Simulation summary

hexagonal InMo₃Se₃ [No. 176] by r²SCAN (remark: metallic, and in good metals electrons carry most of the heat) => Pugh ratio (K/G) 1.96, longitudinal sound velocity 3.17 km/s, transverse sound velocity 1.75 km/s, mean sound velocity v_m 1.95 km/s, T_D 204 K, κ_min 0.46 W/m-K
orthorhombic ZnIn₈Bi₂ [No. 71] by r²SCAN (remark: metallic, and in good metals electrons carry most of the heat) => Pugh ratio (K/G) 4.56, longitudinal sound velocity 2.56 km/s, transverse sound velocity 1.05 km/s, mean sound velocity v_m 1.19 km/s, T_D 118 K, κ_min 0.29 W/m-K
rhombohedral V₇Zn [No. 166] by r²SCAN (remark: metallic, and in good metals electrons carry most of the heat) => Pugh ratio (K/G) 2.48, longitudinal sound velocity 5.63 km/s, transverse sound velocity 2.88 km/s, mean sound velocity v_m 3.23 km/s, T_D 405 K, κ_min 1.1 W/m-K
CaPtGe3 [I4mm] by r²SCAN (remark: metallic, and in good metals electrons carry most of the heat) => Pugh ratio (K/G) 3.28, longitudinal sound velocity 4.14 km/s, transverse sound velocity 1.93 km/s, mean sound velocity v_m 2.17 km/s, T_D 239 K, κ_min 0.61 W/m-K
hexagonal Pt₂GaSi₂ [No. 194] by r²SCAN (remark: metallic, and in good metals electrons carry most of the heat) => Pugh ratio (K/G) 3.18, longitudinal sound velocity 4.72 km/s, transverse sound velocity 2.22 km/s, mean sound velocity v_m 2.50 km/s, T_D 294 K, κ_min 0.79 W/m-K
rhombohedral CaLa₂Co [No. 166] by r²SCAN (remark: metallic, and in good metals electrons carry most of the heat) => Pugh ratio (K/G) 2.76, longitudinal sound velocity 2.75 km/s, transverse sound velocity 1.36 km/s, mean sound velocity v_m 1.52 km/s, T_D 139 K, κ_min 0.29 W/m-K
tetragonal FePt₈ [No. 139] by r²SCAN (remark: metallic, and in good metals electrons carry most of the heat) => Pugh ratio (K/G) 3.01, longitudinal sound velocity 4.36 km/s, transverse sound velocity 2.09 km/s, mean sound velocity v_m 2.35 km/s, T_D 284 K, κ_min 0.78 W/m-K
orthorhombic Nd₅Ni₆In₁₁ [No. 65] by r²SCAN (remark: metallic, and in good metals electrons carry most of the heat) => Pugh ratio (K/G) 1.92, longitudinal sound velocity 4.16 km/s, transverse sound velocity 2.31 km/s, mean sound velocity v_m 2.57 km/s, T_D 276 K, κ_min 0.64 W/m-K
Ag6Mo10O33 [P-1] by r²SCAN => Pugh ratio (K/G) 3.67, longitudinal sound velocity 3.98 km/s, transverse sound velocity 1.78 km/s, mean sound velocity v_m 2.01 km/s, T_D 252 K, κ_min 0.75 W/m-K
ZrCoGe [P4/nmm] by r²SCAN (remark: metallic, and in good metals electrons carry most of the heat) => Pugh ratio (K/G) 1.86, longitudinal sound velocity 5.39 km/s, transverse sound velocity 3.02 km/s, mean sound velocity v_m 3.36 km/s, T_D 397 K, κ_min 1.0 W/m-K
Ti2InSn [P4/mmm] by r²SCAN (remark: metallic, and in good metals electrons carry most of the heat) => Pugh ratio (K/G) 1.65, longitudinal sound velocity 4.85 km/s, transverse sound velocity 2.80 km/s, mean sound velocity v_m 3.11 km/s, T_D 345 K, κ_min 0.81 W/m-K
ScMgPtGa [F-43m] by r²SCAN (remark: metallic, and in good metals electrons carry most of the heat) => Pugh ratio (K/G) 2.78, longitudinal sound velocity 4.41 km/s, transverse sound velocity 2.18 km/s, mean sound velocity v_m 2.44 km/s, T_D 282 K, κ_min 0.73 W/m-K